r2SCAN ΔSCF run on 2H-MoS2 [P63/mmc], N_S–Ti_Mo pair, 2H polytype, at the measured lattice, charge -1, atom: Mo with 1 N at 1.98 Å and 5 S at 2.40 to 2.43 Å, 2.0 Å from the defect (remark: such values missed their lab check, which had only other elements) finished: core-level Mo 3d binding-energy shift (relative to the perfect crystal) = -0.49 eV, initial-state part of the Mo 3d shift (relative to the perfect crystal) = -0.47 eV, final-state (screening) part of the Mo 3d shift (relative to the perfect crystal) = -0.02 eV